SOGGA gives Ta_Nb (site 1 of 2) in Hf2Nb3C5 in C2/m, no. 12 (1-in-9 replacement) a DOS within ~0.4 eV of EF of 0.295 states/eV per atom.

r2SCAN gives a neutral Mg-on-Au antisite in MgAuCu2 in P4/mmm (32-atom cell) a DOS within ~0.4 eV of EF of 0.295 states/eV per atom.

r2SCAN+rVV10 predicts that Tl_Al in Ti3AlC in R-3m, no. 166 (1-in-7 replacement) has a DOS within ~0.4 eV of EF of 0.647 states/eV per atom.

r2SCAN predicts that MgCu6Al in P-6m2, no. 187 has a DOS within ~0.4 eV of EF of 0.283 states/eV per atom.